Simulation summary

r2SCAN+D3(BJ) run on W2HfMoS4Se4 (Pm) finished: excess enthalpy over a mechanical mixture of Pm WMoS2Se2 and Pm WHfS2Se2 = -2.247 meV/atom